First-principles data

## Lu-substituted Pbca ZrO₂ (antipolar orthorhombic), Lu/(all cations) = 6.25%, compensating O vacancy site fraction = 1.56%, epitaxially strained to the (111) plane of the polar phase at +2% biaxial strain, in its own lowest-energy orientation, single Zr₃₀Lu₂O₆₃ SQS
r2SCAN+rVV10 results
remark: not checked against measurements
energy relative to the polar orthorhombic Pca2_1 film: -3.4 meV per formula unit

## Pca2₁ Hf₀.₅Zr₀.₅O₂ with 6.25% Lu on cation sites, compensated by vacancies on 1.56% of O sites, epitaxially strained to the (001) plane of the polar phase at -2% biaxial strain, in its own lowest-energy orientation, single Hf₁₅Zr₁₅Lu₂O₆₃ SQS
LDA results
remark: not checked against measurements
energy relative to the polar orthorhombic Pca2_1 film: -25.4 meV per formula unit